Task: estimate the r2SCAN with HSE06 band edges result for Sn vacancy in PtSnSe (Pca21).
Answer: (+2/+1) charge transition level above the VBM 0.49 eV, (+2/+1) charge transition level below the CBM 0.15 eV, (+1/0) charge transition level above the VBM 0.64 eV and (+1/0) charge transition level below the CBM 0.00 eV

Task: estimate the r2SCAN with HSE06 band edges result for Cl on the S site (Cl_S) in argyrodite-type Ag7TaS6 (Pc) (site 2a at 0.94 0.25 0.36).
Answer: (+1/0) charge transition level above the VBM 1.67 eV and (+1/0) charge transition level below the CBM 0.02 eV

Task: estimate the HSE06 result for the H interstitial (H_i) in KNbS2 (P63/mmc) (remark: further charges may be stable).
Answer: (+1/-1) charge transition level above the VBM 0.90 eV and (+1/-1) charge transition level below the CBM 0.39 eV

Q: What does DD-RSH-CAM give for O on the As site (O_As) in RhAs2 (rhodium diarsenide) (P21/c) (site 4e at 0.16 0.13 0.82)?
A: The (0/-1) charge transition level above the VBM is 0.00 eV and the (0/-1) charge transition level below the CBM is 0.50 eV.

Task: estimate the HSE06 result for N on Te's site in Cu2InAlTe4 (I-4).
Answer: (0/-1) charge transition level above the VBM 0.05 eV and (0/-1) charge transition level below the CBM 1.50 eV

Q: What does r2SCAN with HSE06 band edges give for C on the P site (C_P) in BaPt2P3 (P21/c) (site 4e at 0.46 0.15 0.17) (remark: further charges may be stable)?
A: The (+1/-1) charge transition level above the VBM is 0.34 eV and the (+1/-1) charge transition level below the CBM is 0.13 eV.

Q: What does r2SCAN with HSE06 band edges give for antisite N on the Al sublattice (N_Al) in InAlN2 (I-42d)?
A: The (+2/+1) charge transition level above the VBM is 1.16 eV, the (+2/+1) charge transition level below the CBM is 1.37 eV, the (+1/0) charge transition level above the VBM is 2.33 eV and the (+1/0) charge transition level below the CBM is 0.20 eV.

Task: estimate the HSE06 result for interstitial Ag (Ag_i) in La3AgO6 (P2/m) (remark: further charges may be stable).
Answer: (+3/+2) charge transition level above the VBM 0.60 eV, (+3/+2) charge transition level below the CBM 1.87 eV, (+2/+1) charge transition level above the VBM 1.07 eV, (+2/+1) charge transition level below the CBM 1.40 eV, (+1/-1) charge transition level above the VBM 1.52 eV and (+1/-1) charge transition level below the CBM 0.95 eV

Task: estimate the HSE06 result for the H interstitial (H_i) in Sr2TbAlSe5 (Cmc21) (remark: 4f levels left out).
Answer: (+1/-1) charge transition level above the VBM 1.70 eV and (+1/-1) charge transition level below the CBM 0.76 eV

Q: What does r2SCAN with HSE06 band edges give for a Tl vacancy defect (Vac_Tl) in LiTlNd2Mo4O16 (C2/c) (remark: further charges may be stable; 4f levels left out)?
A: The (0/-1) charge transition level above the VBM is 0.90 eV and the (0/-1) charge transition level below the CBM is 2.92 eV.

Q: What does r2SCAN with HSE06 band edges give for interstitial Ta (Ta_i) in wolframite indium orthotantalate (P2/c) (remark: further charges may be stable)?
A: The (+1/0) charge transition level above the VBM is 4.46 eV and the (+1/0) charge transition level below the CBM is 0.84 eV.

Task: estimate the HSE06 result for interstitial Cu in ilmenite-type CuVO3 (R-3).
Answer: (+1/0) charge transition level above the VBM 0.57 eV and (+1/0) charge transition level below the CBM 0.88 eV

Task: estimate the HSE06 result for Al on the Mg site (Al_Mg) in MgHg3Se4 (P-43m).
Answer: (+1/0) charge transition level above the VBM 0.77 eV and (+1/0) charge transition level below the CBM 0.00 eV

Q: What does r2SCAN+rVV10 with HSE06 band edges give for F on the Te site (F_Te) in Al2Te5 (C2/m) (site 4i at 0.41 0 0.12) (remark: further charges may be stable)?
A: The (+1/-1) charge transition level above the VBM is 0.85 eV, the (+1/-1) charge transition level below the CBM is 0.57 eV, the (-1/-2) charge transition level above the VBM is 0.99 eV, the (-1/-2) charge transition level below the CBM is 0.43 eV, the (-2/-3) charge transition level above the VBM is 1.16 eV and the (-2/-3) charge transition level below the CBM is 0.27 eV.

Task: estimate the HSE06 result for a Zn vacancy defect (Vac_Zn) in NaZnPO4 (sodium zinc orthophosphate) (P21/c).
Answer: (-1/-2) charge transition level above the VBM 1.50 eV and (-1/-2) charge transition level below the CBM 4.37 eV

Task: estimate the r2SCAN with HSE06 band edges result for F on the O site (F_O) in Ca4LaO(BO3)3 (LaCOB) (Cm) (site 2a at 0.17 0 0.08).
Answer: (+1/0) charge transition level above the VBM 5.14 eV, (+1/0) charge transition level below the CBM 0.92 eV, (0/-1) charge transition level above the VBM 5.39 eV and (0/-1) charge transition level below the CBM 0.67 eV

Q: What does HSE06 give for a Nb–F defect pair (Nb_Hf–F_O) in monoclinic hafnium dioxide (remark: some electrons of F_O–Nb_Hf(-3) may be the host's own)?
A: The (0/-3) charge transition level above the VBM is 5.57 eV and the (0/-3) charge transition level below the CBM is 0.11 eV.

Q: What does HSE06 give for F on the S site (F_S) in CuHg2InS4 (Pmn21) (site 2a at 0 0.16 0.65)?
A: The (+1/0) charge transition level above the VBM is 0.72 eV and the (+1/0) charge transition level below the CBM is 0.00 eV.

Task: estimate the r2SCAN with HSE06 band edges result for Be on the B site (Be_B) in Sr3SbBO3 (P63/mmc) (remark: further charges may be stable).
Answer: (0/-1) charge transition level above the VBM 0.64 eV and (0/-1) charge transition level below the CBM 2.29 eV

Q: What does HSE06 give for a Mg–Ga defect pair (Mg_Ti–Ga_Ti) in rutile titania (remark: sensitive to the host's soft mode; the host may rearrange around Ga_Ti–Mg_Ti(+2); Ga_Ti–Mg_Ti(0) may not be converged)?
A: The (+2/0) charge transition level above the VBM is 0.26 eV and the (+2/0) charge transition level below the CBM is 3.13 eV.

Task: estimate the r2SCAN+rVV10 with HSE06 band edges result for Fe on the Ca site (Fe_Ca) in Ca6Sb2AsP (P21/c) (site 4e at 0.37 0.05 0.25).
Answer: (+2/+1) charge transition level above the VBM 0.06 eV, (+2/+1) charge transition level below the CBM 1.63 eV, (+1/0) charge transition level above the VBM 0.72 eV, (+1/0) charge transition level below the CBM 0.97 eV, (0/-1) charge transition level above the VBM 1.48 eV and (0/-1) charge transition level below the CBM 0.21 eV

Task: estimate the r2SCAN with HSE06 band edges result for a substitutional B dopant (B_Ge) in type-II clathrate germanium (site 8a at 0.12 0.12 0.12).
Answer: (0/-1) charge transition level above the VBM 0.07 eV and (0/-1) charge transition level below the CBM 1.34 eV
Measurements on Ge (diamond, Fd-3m) find a defect level above the valence band of 0.0104 eV (for B, acceptor) and a defect level above the valence band of 0.01 eV (for B, acceptor).

Q: What does HSE06 give for antisite Ca on the Zr sublattice (Ca_Zr) in perovskite calcium zirconium sulfide (Pnma) (remark: further charges may be stable)?
A: The (0/-2) charge transition level above the VBM is 0.41 eV and the (0/-2) charge transition level below the CBM is 1.62 eV.

Task: estimate the HSE06 result for Cr on the Mg site (Cr_Mg) in Mg3HgSe4 (P-43m).
Answer: (+2/+1) charge transition level above the VBM 0.01 eV, (+2/+1) charge transition level below the CBM 2.32 eV, (+1/0) charge transition level above the VBM 0.82 eV and (+1/0) charge transition level below the CBM 1.51 eV